When Al(dmap)I2 adsorbed on Al-terminated NiAl(100) (dmap: 1-dimethylamino-2-propoxide) is calculated with RPBE//rev-vdW-DF2 (remark: the same calculation in rev-vdW-DF2 missed its lab check; some starts fell apart, so it may be short-lived), the adsorption energy (negative if bound) is -1.19 eV and the formation energy (against Al(s), CH4(g), H2O(g), NH3(g), HI(g) and H2(g)) is 1.18 eV.
We ran rev-vdW-DF2 on Ru(MeCp)2 adsorbed on Ru(0001) precovered with 7.5 CO per nm² (slab cell with a surface area of 1.59 nm²) (remark: this method missed its lab check on clean surfaces) and found that its adsorption energy (negative if bound) is -1.74 eV and its change in adsorption energy from the clean surface (positive if weaker) is -0.45 eV.
We ran r2SCAN+rVV10 on SiHCl3 on bare h-La2O3(0001) (undissociated, 0.83 molecules/nm²) (remark: not checked against measurements; at best metastable, as a reacted form is lower in r2SCAN+rVV10) and found that its adsorption energy (negative if bound) is -1.57 eV.
When adsorbed MoCl5 on clean GaAs(110) (undissociated, 0.74 molecules/nm²) is calculated with ωB97M-V//r2SCAN+rVV10 (remark: the same calculation in r2SCAN+rVV10 missed its lab check; partly dissociated, with a bond stretched by over 18%), the adsorption energy (negative if bound) is -2.56 eV.
We ran optB88-vdW//rev-vdW-DF2 on MoOCl4 adsorbed on Mo(321) precovered with 5.4 Si per nm² (1.11 nm² cell) (remark: the same calculation in rev-vdW-DF2 missed its lab check on clean surfaces; it may split as it lands) and found that its adsorption energy (negative if bound) is -4.37 eV and its change in adsorption energy from the clean surface (positive if weaker) is 2.42 eV.
We ran r2SCAN+rVV10//rev-vdW-DF2 on Si2H6 on the CH2CHCH2-modified NiSi2(111) slab (silicon termination, initial CH2CHCH2 surface density 5.2 per nm²) (slab cell with a surface area of 1.15 nm²) (remark: the same calculation in rev-vdW-DF2 missed its lab check on clean surfaces; the surface itself rearranges; the layer rearranges into a lower form than its reference; the search may have missed a lower arrangement of the layer) and found that its adsorption energy (negative if bound) is -0.43 eV and its change in adsorption energy from the clean surface (positive if weaker) is -0.08 eV.
When Ni(dmap)2 adsorbed on Ni/Si-terminated NiSi(111) precovered with 5.2 Cl per nm² (1.54 nm² cell, dmap: 1-dimethylamino-2-propoxide) is calculated with r2SCAN+rVV10//rev-vdW-DF2 (remark: the same calculation in rev-vdW-DF2 missed its lab check on clean surfaces; the layer rearranges into a higher form than its reference, and a lower one may exist; the search may have missed a lower arrangement of the layer), the adsorption energy (negative if bound) is -2.92 eV.
We ran RPBE//rev-vdW-DF2 on IrCp(CO)2 adsorbed on Ir(111) precovered with 1.9 (Cp) per nm² (slab cell with a surface area of 1.61 nm²) (remark: the same calculation in rev-vdW-DF2 missed its lab check on clean surfaces; an adsorbate's ring lies on the surface, and has nearly left its metal; the layer has a lower arrangement that the search missed) and found that its adsorption energy (negative if bound) is -0.25 eV and its change in adsorption energy from the clean surface (positive if weaker) is 1.12 eV.
We ran RPBE//rev-vdW-DF2 on Si3H8 adsorbed on Si-terminated IrSi(011) (axes b < a < c) precovered with 4.4 PF3 per nm² (slab cell with a surface area of 1.57 nm²) (remark: the same calculation in rev-vdW-DF2 missed its lab check on clean surfaces) and found that its adsorption energy (negative if bound) is 0.20 eV.
We ran rev-vdW-DF2 on Sc(Me-amd)Cp2 adsorbed on Al/Sc-terminated Al3Sc(111) precovered with 2.0 (Cp) per nm² (2.03 nm² cell, Me-amd: N,N'-dimethylacetamidinate) (remark: this method missed its lab check on clean surfaces) and found that its adsorption energy (negative if bound) is -1.04 eV and its change in adsorption energy from the clean surface (positive if weaker) is 0.21 eV.
When acetic acid adsorbed on hydroxylated α-Al2O3(1-102), with 4.1 terminal OH and 4.1 bridging OH per nm² (undissociated, 0.82 molecules/nm²) is calculated with r2SCAN+rVV10 (remark: not checked against measurements; a bond of the surface opens), the adsorption energy (negative if bound) is -2.07 eV.
We ran RPBE//rev-vdW-DF2 on TiBr4 adsorbed on Al-terminated γ-TiAl(110) precovered with 6.6 C2H5 per nm² (slab cell with a surface area of 1.37 nm²) (remark: the same calculation in rev-vdW-DF2 missed its lab check on clean surfaces; the surface itself rearranges; may include the slab's own magnetism; the program warned about an electronic state; may include a further rebuilding of the surface) and found that its adsorption energy (negative if bound) is 0.23 eV.